Fe3In4 (space group C2/m)
functional: PBEsol
computed band gap: 0.00 eV

LaZnGa (space group Imm2)
functional: HSE06
computed band gap: 0.00 eV

Ni7Ga (space group I4/mmm)
functional: PBEsol+DMFT
largest lasting moment of a d shell in the paramagnet: 0.280 μB
largest instantaneous moment of a d shell: 1.039 μB
mass enhancement of the quasiparticles: 1.968

KRbCd2Ir2Cl12 (space group C2)
functional: SCAN
computed smallest direct gap: 2.674 eV

CaFeAs2O6 (space group R3)
functional: HSE06
reflectance at 589 nm: 15.33 %
refractive index at 589 nm: 2.245
extinction coefficient at 589 nm: 0.277
refractive index at 193 nm: 1.890
extinction coefficient at 193 nm: 1.022

Ba2YAgO4 (space group P4/mmm)
functional: r²SCAN
hole mass (harmonic mean over directions): 0.876 m_e

MgCo2 (space group Fd-3m)
functional: MACE-MPA-0 (machine-learned potential)
bulk modulus: 128 GPa

C22H2F10O2Se3 (space group P-1)
functional: HSE06+D3(BJ)
remark: doubtful: the cell isn't fully relaxed
bulk modulus: 8 GPa